Simulation summary

HSE gives FeSi-type RuSi [P213] (+0.75% biaxial strain in the (111) plane) a mean atomic volume of 13.0 A^3/atom. SCAN predicts that NbSe [Cmcm] (on the lattice of VSe) has an average DOS within approximately ±0.4 eV of the Fermi level of 1.005 states/eV per atom. TASK predicts that C16H8N2 [P-1, triclinic] (P = 2 GPa) has a calculated bandgap of 1.64 eV. HSE gives MnPtRh2 [P4/mmm, tetragonal] (P = 2.5 GPa) a total magnetic moment per atom of 1.15 μB per atom. MACE-MPA-0 (machine-learned potential) predicts that Sn2Cr3Te8 [C2/m, monoclinic] has a lowest q = 0 optical phonon frequency ν_opt (minus sign if imaginary) of 34.24 cm⁻¹. rev-vdW-DF2 predicts that SbOBr [P4/nmm] (+3% biaxial strain in the (001) plane) has a mean atomic volume of 20.4 A^3/atom. r²SCAN predicts that MoTlOF2 [Imma, orthorhombic] (ordered C2/m structure) has an average DOS within approximately ±0.4 eV of the Fermi level of 0.482 states/eV per atom. r²SCAN predicts that TaNi2Al5 [I4/mmm, tetragonal] has an a-axis lattice constant of 3.939 Å, a unit-cell edge length c of 14.16 Å, a theoretical density of 6.550 g/cm³ and an average nearest-neighbour interatomic distance of 2.500 Å. r²SCAN predicts that Fe5Co6Ga [Cmmm, orthorhombic] has a bulk modulus B0 of 203 GPa. GGA-PBEsol predicts that BeCdHgSe3 [P3m1, trigonal] has a lowest q = 0 optical phonon frequency ν_opt (minus sign if imaginary) of 24.62 cm⁻¹. GGA-PBEsol gives Mg2Hg2Se3Te [Cm, monoclinic] (same cell size and shape as Cd2Hg2Se3Te) an average nearest-neighbour interatomic distance of 2.658 Å and a ⟨d⟩ from the Mg site to its 4 NNs of 2.641 Å. rev-vdW-DF2 predicts that PdGeS2Te [C2/m, monoclinic] has a formation energy per atom of -0.32 eV per atom. r²SCAN predicts that KBe2BO3F2 [R32, rhombohedral] has an a-axis lattice constant of 4.430 Å, a unit-cell edge length c of 18.43 Å, a theoretical density of 2.447 g/cm³ and an average nearest-neighbour interatomic distance of 1.591 Å. In the lab, it shows a = 4.427, c = 18.744 Å and a density of 2.4 g/cm³ (single crystal). HSE predicts that LaCoZn6 [P4/mmm, tetragonal] (remark: not the ground state) has a bulk modulus B0 of 67 GPa. GGA-PBEsol predicts that CoAg2Al2 [R3m, rhombohedral] (collinear AFM, moments changing sign from one (11-20) plane to the next) has an average DOS within approximately ±0.4 eV of the Fermi level of 0.678 states/eV per atom, a maximum site-projected spin moment of 0.003 μ_B and an energy relative to the ferromagnetically initialized state of 50.28 meV per Co atom. r²SCAN+D3(BJ) predicts that InSbS [C2/m, monoclinic] has an effective mass of electrons of 0.20 m_e.